First-principles data

Calculations on thermal ALD of Ru on Ru(0001) from Ru(cymene)(tmm), then O2, then CH3OH (doses: 10 Pa for 2 s then 100 Pa for 10 s then 100 Pa for 10 s, with 5 s purges, cymene: p-cymene, tmm: trimethylenemethane) with a mean-field microkinetic model on r2SCAN+rVV10//rev-vdW-DF2 (worse than guessing on published processes) (remark: this model missed its lab check; the model has no sink for the precursor's carbon, so any that stays limits growth; self-limited growth) yield a net Ru growth per cycle (200 °C) of 0.23 atoms/nm², a net Ru growth per cycle (300 °C) of 1.2 atoms/nm² and a net Ru growth per cycle (400 °C) of 0.80 atoms/nm².